DFT results

With PBEsol, we obtain for CsIn2SbAs in Pmmn a net magnetization of 0.0 Bohr magnetons per atom.
With r2SCAN+rVV10, we obtain for Rb2HgZn2GeTe6 in P21 a net magnetization of 0.0 Bohr magnetons per atom.